Computed values

DFT (r2SCAN) predicts that Fe7Al8 (space group Cmmm) has a formation energy of -0.19 eV/atom. DFT (r2SCAN) gives NaPb3PmO5 (space group P21/m) an average volume per atom of 19.7 Å^3/atom. derived from diffusion Monte Carlo on cohesion (with LDA's fixed nodes) and from the RPA on formation and cohesion (on r2SCAN's orbitals) predicts that CaMgTe2 (space group R-3m) has a RPA underbinding in the cohesive energy of 0.28 eV/atom. DFT (r2SCAN) gives La3CrTiN6 (space group Cm) a D_calc of 6.38 g/cm^3, a crystal binding energy relative to isolated atoms of 5.85 eV/atom and a DOS at E_F of 0.21 per eV per atom. DFT (r2SCAN) predicts that CoNi4Pt (space group Cmmm) has a B_0 of 219 GPa. DFT (r2SCAN) predicts that InZr2TiN5 (space group Pmn21) has an average volume per atom of 12.7 Å^3/atom. hybrid DFT (HSE06) gives MoSbO4 (space group P-42_1m) a computed E_g (direct) of 1.81 eV, a D_calc of 5.87 g/cm^3 and a signed distance to the hull of all other phases (positive above) of 126 meV atom⁻¹. r2SCAN+rVV10 gives V2SiSe5 (space group P-1) an average volume per atom of 21.2 Å^3/atom. r2SCAN+rVV10 gives MgRu2Se5 (space group P6_3/mmc) a net magnetization of 0.00 Bohr magnetons per atom. hybrid DFT (HSE06) gives Cs6BeGe8 (space group Fmm2) an average volume per atom of 36.4 Å^3/atom. DFT (r2SCAN) gives Ca5Ru2N6 (space group C2/c) a B_0 of 96 GPa. DFT (r2SCAN) predicts that BaCaPb2Sn2 (space group P-3m1) has a G of 18 GPa and a modulus of elasticity in tension of 46 GPa. DFT (r2SCAN) gives SrSc2O2 (space group P4/nmm) an average volume per atom of 20.2 Å^3/atom. DFT (r2SCAN) gives YCo (space group Pnma) a net magnetization of 0.00 Bohr magnetons per atom. Experimentally, YCo (amorphous) has a saturation moment per atom of 0.3 μB (film, 4.2 K). r2SCAN+U gives IrVO3 (space group P-31m) a DOS at E_F of 0.32 per eV per atom. r2SCAN+rVV10 predicts that HfIrSiTe6 (space group P2/m) has an average volume per atom of 30.2 Å^3/atom. r2SCAN+U gives Sr4NiO5 (space group Cmcm) an average volume per atom of 15.9 Å^3/atom. DFT (r2SCAN) gives Y4InN5 (space group C2/m) an average volume per atom of 14.3 Å^3/atom. hybrid DFT (HSE06) predicts that sulvanite Cu3NbTe4 (space group P-43m) has a computed E_g (direct) of 2.01 eV and a computed band gap including spin-orbit coupling of 1.41 eV. DFT (r2SCAN) gives CuHfVO5 (space group C2/m) a computed E_g (direct) of 1.02 eV. DFT (r2SCAN) gives GdSc4Fe5 (space group P4/m) a B_0 of 73 GPa. DFT (r2SCAN) predicts that KPtTl (space group F-43m) has an average volume per atom of 31.4 Å^3/atom. diffusion Monte Carlo on cohesion (with LDA's fixed nodes, against r2SCAN+rVV10) gives o-silicon phosphide a change in cohesive energy on going from DFT to diffusion QMC of -0.18 eV/atom. r2SCAN+rVV10 gives LaBiRuO5 (space group C2/m) a net magnetization of 0.00 Bohr magnetons per atom.